DFT results

ReAu2Cl6 [R-3, No. 148] was studied in DFT-LDA (remark: not the ground state; doubtful), where its shear modulus (Hill average) equals 6.64 GPa, its Young's modulus (Hill average) equals 18.98 GPa, its elastic constant C11 equals 58.62 GPa, its elastic constant C12 equals 49.23 GPa, its elastic constant C13 equals 33.23 GPa and its elastic constant C33 equals 59.75 GPa.
Within PET-MAD-S 1.6 (machine-learned potential), Sc2InN3 [P-3m1, No. 164] is found to have a shear modulus (Hill average) of 129.2 GPa, a Young's modulus (Hill average) of 316.9 GPa, an elastic constant C11 of 394.6 GPa, an elastic constant C12 of 101.7 GPa, an elastic constant C13 of 88.46 GPa and an elastic constant C33 of 395.3 GPa.
TaRuO4 [Cmmm, No. 65] was studied in PET-OMat-S (machine-learned potential), where its shear modulus (Hill average) equals 74.18 GPa, its Young's modulus (Hill average) equals 199.5 GPa, its Poisson's ratio (Hill average) equals 0.345, its longitudinal speed of sound in a polycrystal equals 6.136 km/s, its transverse speed of sound in a polycrystal equals 2.985 km/s and its elastic Debye temperature equals 442.3 K.
Sr2GaBiO6 [Fm-3m] was studied in PET-OMat-S (machine-learned potential), where its shear modulus (Hill average) equals 69.62 GPa, its Young's modulus (Hill average) equals 176.4 GPa, its elastic constant C11 equals 222.6 GPa, its elastic constant C12 equals 77.95 GPa, its elastic constant C44 equals 67.87 GPa and its Poisson's ratio (Hill average) equals 0.267.
ordered NaLiS0.5Se0.5 [R3m, No. 160] was studied in DFT-LDA, where its shear modulus (Hill average) equals 16.09 GPa, its Young's modulus (Hill average) equals 41.94 GPa, its elastic constant C11 equals 55.65 GPa, its elastic constant C12 equals 24.85 GPa and its elastic constant C13 equals 26.42 GPa.
ordered AlP0.5As0.5 [P-4m2, No. 115] (at the lattice parameters of Ga2PAs) was studied in MACE-MPA-0 (machine-learned potential), where its shear modulus (Hill average) equals 41.16 GPa, its Young's modulus (Hill average) equals 106.7 GPa, its elastic constant C11 equals 151.5 GPa, its elastic constant C12 equals 40.81 GPa, its elastic constant C13 equals 69.44 GPa and its elastic constant C33 equals 125.3 GPa.
Within PET-MAD-S 1.6 (machine-learned potential), HfZrNbN3 [Imm2, No. 44] is found to have a shear modulus (Hill average) of 98.79 GPa, a Young's modulus (Hill average) of 259.4 GPa, a Poisson's ratio (Hill average) of 0.313, a longitudinal speed of sound in a polycrystal of 6.118 km/s, a transverse speed of sound in a polycrystal of 3.193 km/s and an elastic Debye temperature of 470.4 K.
Within MACE-MPA-0 (machine-learned potential), ordered Cd0.5Zn0.5WO4 [P2, No. 3] is found to have a shear modulus (Hill average) of 39.41 GPa, a Young's modulus (Hill average) of 106.3 GPa, a Poisson's ratio (Hill average) of 0.349, a longitudinal speed of sound in a polycrystal of 4.772 km/s, a transverse speed of sound in a polycrystal of 2.299 km/s and an elastic Debye temperature of 331.5 K.